{"formula": "LuScMn4C4", "sg": "F222, No. 22", "case": "(001) biaxial strain, ε = +1.2%", "xc": "DFT-HSE06", "computed band gap [eV]": 0.00}
{"formula": "Hf9Pd11", "sg": "I4/m, No. 87", "case": "using the Hf9Ni11 cell parameters", "xc": "HISS", "computed band gap [eV]": 0.00}
{"formula": "La2GaAl2Sn", "sg": "Ama2, No. 40", "xc": "DFT-r2SCAN", "computed band gap [eV]": 0.00}
{"formula": "Rb2SrSn2S4", "sg": "C2/m", "case": "-1% biaxial strain in the (001) plane", "xc": "GW (G₀W₀@HSE06)", "computed band gap [eV]": 1.91}
{"formula": "Ga4SnSb2Se", "sg": "I-42m, No. 121", "xc": "HSE12s", "computed band gap [eV]": 0.67}
{"formula": "Sn3S3Se2Te", "sg": "P3m1", "case": "-1.6% biaxial strain in the (0001) plane", "xc": "rev-vdW-DF2", "computed band gap [eV]": 0.00}
{"formula": "FeAg3F7", "sg": "Cmmm", "xc": "OFR2", "computed band gap [eV]": 0.00}
{"formula": "ScSiO", "sg": "R-3m, No. 166", "case": "using the YSiO cell parameters", "xc": "PBE0-1/3", "computed band gap [eV]": 1.89}
{"formula": "CaPAsO6", "sg": "P312, No. 149", "case": "using the CaSbAsO6 cell parameters", "xc": "vdW-DF", "computed band gap [eV]": 2.33}
{"formula": "LiTaO3", "sg": "Pnma, No. 62", "case": "pressure: 3 GPa", "xc": "DFT-HSE06", "computed band gap [eV]": 4.35, "lab value": "LiTaO3 (R3c) at ambient pressure: band gap = 4.7 eV"}
{"formula": "C6Br6", "sg": "P21/c", "xc": "HSE06+D3(BJ)", "computed band gap [eV]": 3.49}
{"formula": "Cd4HgS2Te3", "sg": "Cm", "xc": "SCAN0", "computed band gap [eV]": 1.75}
{"formula": "MgZnS2", "sg": "P-4m2, No. 115", "case": "(001) biaxial strain, ε = +1.5%", "xc": "DFT-HSE06", "computed band gap [eV]": 3.66}
{"formula": "CaC2", "sg": "P-1, No. 2", "xc": "GW (G₀W₀@PBE)", "computed band gap [eV]": 3.11}
{"formula": "CrCo12Sn3", "sg": "P4/mmm", "xc": "DFT-r2SCAN", "computed band gap [eV]": 0.00}
{"formula": "Zr6ZnBi2", "sg": "P-62m, No. 189", "xc": "SCAN", "computed band gap [eV]": 0.00}